## InSbS4 (Imma)
r2SCAN meta-GGA results
energy above the convex hull: 73 meV per atom
energy of cohesion: 3.17 eV per atom
mass density: 4.20 g/cm3
heat of formation with spin-orbit effects included: -0.375 eV per atom